DFT results

Calculations on the Σ65 (740)[001] symmetric tilt grain boundary in fcc Cu with r²SCAN yield a largest cavity radius, center to nearest nucleus of 2.02 Å.